Simulation summary

Fe_3 on clean TaC(100), energetically preferred 3D or upright adsorption geometry; r2SCAN+rVV10; shortest intracluster Fe–Fe distance: 2.28 angstrom; minimum distance to surface C atoms: 2.03 angstrom; Bader charge transfer from the cluster to the support (positive when the cluster loses electrons): 0.29 e; net spin magnetization of the cluster by Hirshfeld partitioning: 8.7 μB; energy to detach the cluster from the support with its shape held frozen (positive if bound): 4.85 eV
dissociation of adsorbed HI into adsorbed H and I on the Si-terminated (112) surface of tetragonal WSi₂ at an initial oxygen coverage of 14.5 atoms/nm², in-plane cell area 1.24 nm²; r2SCAN+rVV10//rev-vdW-DF2 (remark: the same calculation in rev-vdW-DF2 missed its lab check on clean surfaces' barriers; the surface itself rearranges; the layer has a lower arrangement that the search missed; the barrier may be too high, as the path starts above the reactants' lowest state; the layer rearranges into a higher form than its reference, and a lower one may exist; may include a further rebuilding of the surface); barrier height from the adsorbed reactant to the transition state: 2.09 eV
CH₃CH(CH₃)NH* → CH₃CH(CH₃)N* + H* on the Ni/Si-terminated NiSi(010) surface (lattice parameters b < a < c); r2SCAN+rVV10//rev-vdW-DF2 (remark: the same calculation in rev-vdW-DF2 missed its lab check); barrier height from the adsorbed reactant to the transition state: 1.16 eV
As vacancy with added NH near the interface of Al2O3 on cation-terminated In0.5Ga0.5As(001), d = 2.0 Å into In₀.₅Ga₀.₅As, measured from interface 1 (Al₂O₃ on the upper, cation-terminated (001) face of In₀.₅Ga₀.₅As); HISS (remark: one site in one model; one charge is only metastable; the same calculation in HSE06 missed its lab check); Fermi level position above the In₀.₅Ga₀.₅As VBM where the stable charge state changes between +1 and 0: 1.53 eV; Fermi level position above the In₀.₅Ga₀.₅As VBM where the stable charge state changes between +1 and -1: 1.30 eV; Fermi level position above the In₀.₅Ga₀.₅As VBM where the stable charge state changes between 0 and -1: 1.06 eV
gaseous MoCl4(OiPr), name: tetrachloro(isopropoxo)molybdenum; binary-encounter-Bethe (BEB) theory on G0W0 levels//ωB97X-D3(BJ) (remark: not checked against measurements); total ionization cross section at an incident electron energy of 70 eV: 28.8 Å²; total ionization cross section at an incident electron energy of 100 eV: 27.9 Å²; total ionization cross section at an incident electron energy of 200 eV: 21.9 Å²; total ionization cross section at an incident electron energy of 500 eV: 12.7 Å²; total ionization cross section at an incident electron energy of 1000 eV: 7.69 Å²
sulfur grain-boundary diffusion along the CSL Σ5 (310)[001] symmetric tilt boundary in face-centred cubic gold; PBEsol (remark: the same calculation in r2SCAN missed its lab check); activation energy for diffusion along [001] (including any defect formation energy): 0.74 eV
Sb/H/Si(100)-(2×1) (single Sb adatom, one H per dimer atom); transition-state theory on rev-vdW-DF2 with r2SCAN+rVV10's prefactor (remark: the same calculation in r2SCAN+rVV10 missed its lab check on barriers); k_hop per path along the easiest direction (T = 25 °C): 2.8e-18 s⁻¹; k_hop per path along the easiest direction (T = 100 °C): 3.7e-12 s⁻¹; k_hop per path along the easiest direction (T = 250 °C): 3.4e-05 s⁻¹; k_hop per path along the easiest direction (T = 400 °C): 0.25 s⁻¹
(101) surface of α-cristobalite SiO₂ with 4.9 Q³ silanols per nm², reaction O-Ta(NMe2)4* → O-Ta(NMe2)2(NMeCH2)* + HNMe2 (hydrogen transfer between ligands; following O-H* + Ta(NMe2)5 → O-Ta(NMe2)4* + HNMe2; the grafted Ta is bonded to one O of the surface), in-plane supercell area of 1.63 nm²; HSE06-D3(BJ)//r2SCAN+rVV10 (remark: not checked against measurements; a lower path may exist); reaction barrier: 1.54 eV; reverse energy barrier from the product state before desorption: 0.81 eV